DFT results

## Zr6Al2BC [Fm-3m], m/n superlattice, m = 1, n = 1
DFT (LDA) results
remark: doubtful: the average over energy may be far from the value at the Fermi level itself, and can even change the other way
N(E) within ~0.4 eV of EF: 0.505 states/eV per atom

## ZrVPt4Ga2 [P-6m2], m/n superlattice, m = 1, n = 1
mBEEF results
N(E) within ~0.4 eV of EF: 0.459 states/eV per atom

## Zr4Ta2BiSb [P4/mmm], 2 + 2 superlattice
DFT (PBEsol) results
N(E) within ~0.4 eV of EF: 0.676 states/eV per atom

## B2 NiMn [Pm-3m]
hybrid DFT (HSE06) results
N(E) within ~0.4 eV of EF: 0.127 states/eV per atom
spin polarization near EF: 98.13 %
highest spin magnetic moment among all atomic sites: 4.070 Bohr magnetons

## MoAs [P-6m2]
SCAN results
N(E) within ~0.4 eV of EF: 0.413 states/eV per atom

## ordered Hf0.5Ti0.5S2 [P-6m2], m/n superlattice, m = 1, n = 1
rev-vdW-DF2 results
N(E) within ~0.4 eV of EF: 0.421 states/eV per atom

## La2Rh4Si4ON [P4/mmm], m/n superlattice, m = 1, n = 1
SCAN results
N(E) within ~0.4 eV of EF: 0.358 states/eV per atom

## VCoIrSi3 [R3m], m/n superlattice, m = 1, n = 1
mBEEF results
N(E) within ~0.4 eV of EF: 0.581 states/eV per atom

## ZrMnCoSn [F-43m]
DFT (LDA) results
N(E) within ~0.4 eV of EF: 0.968 states/eV per atom

## Hf4In [Immm]
DFT (r2SCAN) results
N(E) within ~0.4 eV of EF: 0.898 states/eV per atom

## CoAlGe [Pnma]
DFT (r2SCAN) results
N(E) within ~0.4 eV of EF: 0.494 states/eV per atom

## ordered Ta0.5Nb0.5Pd [Pccm], m/n superlattice, m = 2, n = 2
HSE12+SOC results
N(E) within ~0.4 eV of EF: 0.445 states/eV per atom

## MgZr2In [P4/mmm]
MVS results
N(E) within ~0.4 eV of EF: 0.801 states/eV per atom

## Pb3SnO [Pm-3m]
DFT (PBEsol) results
N(E) within ~0.4 eV of EF: 0.320 states/eV per atom
highest Γ-point phonon frequency of the simulation cell: 94.77 1/cm

## CaYPd4Si2P2 [P4mm], m/n superlattice, m = 1, n = 1
DFT (PBEsol) results
remark: doubtful: the k-mesh, or the interpolation on it, may be too coarse
N(E) within ~0.4 eV of EF: 0.423 states/eV per atom

## inverse Heusler Fe2NiAl
TPSS results
N(E) within ~0.4 eV of EF: 0.570 states/eV per atom
spin polarization near EF: -14.94 %
highest spin magnetic moment among all atomic sites: 2.606 Bohr magnetons

## LaNi [P63/mmc]
MVS results
N(E) within ~0.4 eV of EF: 0.954 states/eV per atom

## Sn6TeSe [Pmmm], 1 + 1 superlattice
DFT (r2SCAN) results
remark: doubtful
N(E) within ~0.4 eV of EF: 0.409 states/eV per atom

## Pt4CoNi [P4/nmm]
DFT (PBEsol) results
N(E) within ~0.4 eV of EF: 1.218 states/eV per atom
spin polarization near EF: -35.35 %
highest spin magnetic moment among all atomic sites: 2.010 Bohr magnetons

## A15 Nb3Pt [Pm-3n]
TPSS results
N(E) within ~0.4 eV of EF: 1.106 states/eV per atom

## SnMoO4 [I41md]
WC results
N(E) within ~0.4 eV of EF: 0.258 states/eV per atom
spin polarization near EF: 37.71 %
highest spin magnetic moment among all atomic sites: 1.580 Bohr magnetons

## ScAlTe2 [P-3m1], m/n superlattice, m = 4, n = 4
WC results
N(E) within ~0.4 eV of EF: 0.515 states/eV per atom

## ordered GeAs0.5P0.5 [Aem2], m/n superlattice, m = 2, n = 2
hybrid DFT (HSE06) results
N(E) within ~0.4 eV of EF: 0.199 states/eV per atom

## WCo [Pmma]
DFT (LDA) results
N(E) within ~0.4 eV of EF: 0.911 states/eV per atom

## BaPtGaSn2 [I4mm]
DFT (LDA) results
N(E) within ~0.4 eV of EF: 0.382 states/eV per atom

## Cd2HfAlPd4 [P4/mmm], 1 + 1 superlattice
rSCAN results
N(E) within ~0.4 eV of EF: 0.434 states/eV per atom

## Cr6CoRh [P-4m2], 2 + 2 superlattice
MS0 results
remark: doubtful: the cell isn't fully relaxed
N(E) within ~0.4 eV of EF: 0.790 states/eV per atom
spin polarization near EF: 20.89 %
highest spin magnetic moment among all atomic sites: 1.347 Bohr magnetons

## Mg4ZnSiAl4 [Pmmm], 1 + 1 superlattice
DFT (PBEsol) results
remark: doubtful
N(E) within ~0.4 eV of EF: 0.374 states/eV per atom

## Co2NiAl [Fm-3m]
DFT (PBEsol) results
N(E) within ~0.4 eV of EF: 1.110 states/eV per atom
spin polarization near EF: -56.40 %
highest spin magnetic moment among all atomic sites: 0.977 Bohr magnetons

## TaNbGaC [Pm], m/n superlattice, m = 1, n = 1
vdW-DF3-opt1 results
N(E) within ~0.4 eV of EF: 0.344 states/eV per atom

## ordered Hf0.5Zr0.5Ge2 [C2/m], m/n superlattice, m = 2, n = 2
DFT (r2SCAN) results
N(E) within ~0.4 eV of EF: 0.291 states/eV per atom

## AgAuCu4 [C2/m], m/n superlattice, m = 2, n = 2
DFT (PBEsol) results
N(E) within ~0.4 eV of EF: 0.287 states/eV per atom